DFT results

compound  functional  remark  result
amorphous SiO2/largely crystalline HfO2 with a mixed oxide layer of 75% Gd and 25% Sr  r2SCAN  a learned potential made the glass  shift in threshold voltage -0.618 V; additional thickness 2.610 Å; excess energy per cation over the crystalline oxide -0.407 eV
MoS2 monolayer with a tetragonal ZrO2(101) overlayer  r2SCAN+rVV10  it rests on a soft mode; an idealized interface; this method failed its lab check  relaxed-ion interfacial 1/C 10.2 m²/F; relaxed-ion EOT penalty 3.5 Å
ZnTe(110)/VSi2 interface  r2SCAN with HSE06 band edges  this method failed a lab check: a barrier's change between two contacts on one III–V crystal; this method failed a lab check: a barrier's change between two nitrides or other such compounds on Si or Ge  electron injection barrier 1.01 eV; hole injection barrier 0.95 eV
In0.875Al0.125As0.5625P0.4375/In0.5625Ga0.4375As heterojunction on a (001) InP substrate  HSE06 + SOC  -  conduction band offset Ec(In0.5625Ga0.4375As) − Ec(In0.875Al0.125As0.5625P0.4375) -0.233 eV; valence band offset Ev(In0.875Al0.125As0.5625P0.4375) − Ev(In0.5625Ga0.4375As) -0.202 eV; theoretical band gap of In0.875Al0.125As0.5625P0.4375 1.036 eV; theoretical band gap of In0.5625Ga0.4375As 0.601 eV
orthorhombic Ca2SnO4(101) contacted by cubic PtAl(110)  r2SCAN+rVV10 with HSE06 band edges  this method failed a lab check: a barrier's change between two metals on one substrate  electron injection barrier 1.13 eV; hole injection barrier 3.34 eV
In0.1875Al0.8125As/In0.25Ga0.75As heterojunction on a (001) In0.6875Al0.3125P substrate  HSE06 + SOC  -  conduction band offset Ec(In0.25Ga0.75As) − Ec(In0.1875Al0.8125As) -0.603 eV; valence band offset Ev(In0.1875Al0.8125As) − Ev(In0.25Ga0.75As) -0.463 eV; theoretical band gap of In0.1875Al0.8125As 1.957 eV; theoretical band gap of In0.25Ga0.75As 0.891 eV
tetragonal Ba3SiO5(001) with a cubic Lu2Ti2O7(100) overlayer  r2SCAN+rVV10  -  work of separation 1.76 J m⁻²; shortest interfacial contact distance 1.83 Å; potential step due to the interface dipole 3.26 eV
Cu(111) on LaAlO3(10−10)  r2SCAN+rVV10  -  interfacial spacing d 1.69 Å
In0.0625Al0.5625Ga0.375N/Al0.875Ga0.125N heterojunction on a (0001) GaN substrate  HSE06 + SOC  this method failed a lab check: barrier for holes  valence band offset Ev(In0.0625Al0.5625Ga0.375N) − Ev(Al0.875Ga0.125N) 0.194 eV
Pnma TiSi(001) on Cmm2 V2MoO8(010)  r2SCAN+rVV10  -  shortest interfacial contact distance 1.73 Å; potential step due to the interface dipole -2.11 eV
rhombohedral Fe2O3(0001) with a rhombohedral Sb(0001) overlayer  r2SCAN+rVV10  -  shortest interfacial contact distance 2.67 Å; potential step due to the interface dipole 0.18 eV
La0.5Bi0.5GaO3/KTaO3 heterojunction on a (001) La0.5Bi0.5GaO3 substrate  a dielectric-dependent hybrid + SOC  -  valence band offset Ev(La0.5Bi0.5GaO3) − Ev(KTaO3) 0.828 eV; theoretical band gap of La0.5Bi0.5GaO3 4.082 eV; theoretical band gap of KTaO3 3.866 eV
a-ZrO2 with a largely disordered Ba overlayer, interfacial oxygen 4.5 nm⁻²  r2SCAN  a learned potential made the glass; this method failed its lab check  effective work function of the metal on the dielectric 3.529 eV
P-3m1 SnSe2(0001) on Pnnm OsP2(010)  r2SCAN+rVV10 with HSE06 band edges  -  valence band offset Ev(SnSe2) − Ev(OsP2) 0.22 eV; conduction band offset Ec(SnSe2) − Ec(OsP2) 0.11 eV
GaN(0001)/PdZn interface  r2SCAN with HSE06 band edges  this method failed its lab check  electron injection barrier 1.41 eV; hole injection barrier 1.74 eV
tetragonal ZnSnAs2(100) with a tetragonal CdSnAs2(100) overlayer, coincidence cell 3  HSE06  not checked against measurements  valence band offset Ev(CdSnAs2) − Ev(ZnSnAs2) -0.02 eV; conduction band offset Ec(CdSnAs2) − Ec(ZnSnAs2) -0.49 eV
cubic NbN(100) with a HfO2(100) (Pca21) overlayer  r2SCAN+rVV10  this method missed its lab check  out-of-plane high-frequency dielectric constant of the film 4.63
a-HfSiO4 with an AuTi overlayer  r2SCAN with HSE06 band edges  a learned potential made the glass; doubtful  hole injection barrier 4.671 eV
cubic LaN(100) with an orthorhombic Li2PdO2(001) overlayer  r2SCAN+rVV10 with HSE06 band edges  -  valence band offset Ev(Li2PdO2) − Ev(LaN) -1.88 eV; conduction band offset Ec(Li2PdO2) − Ec(LaN) 0.73 eV
film of a-Zr0.9Ta0.1O2.05 on 4H-SiC  dielectric-dependent PBE0  a learned potential made the glass  theoretical Eg,ins 5.445 eV
Sb2Te2Se on SiH  r2SCAN+rVV10 with HSE06 band edges  this method failed a lab check: barrier for holes  valence band offset Ev(SiH) − Ev(Sb2Te2Se) -0.365 eV
LaScO3/CaHf0.75Ti0.25O3 heterojunction on a (001) CaHf0.75Ti0.25O3 substrate  a dielectric-dependent hybrid + SOC  this method failed a lab check: barrier for electrons  conduction band offset Ec(CaHf0.75Ti0.25O3) − Ec(LaScO3) -1.426 eV
hexagonal Ti3Al(0001) with a cubic PaIr3(111) overlayer  r2SCAN+rVV10  -  work of separation 5.13 J m⁻²; shortest interfacial contact distance 2.57 Å; contact potential 0.11 eV
c-BN(001)/Zr2Pd interface  r2SCAN  -  specific interface energy γi 2.50 J m⁻²